Within r²SCAN+rVV10, a film of CaSO₄ (100) [Cmcm] on Nd₂O₂Te (101) [I4/mmm] is found to have an interfacial work of separation of 0.502 J/m^2, a shortest nearest-neighbour distance across the interface of 2.21 Å and an interfacial dipole energy of 0.897 eV.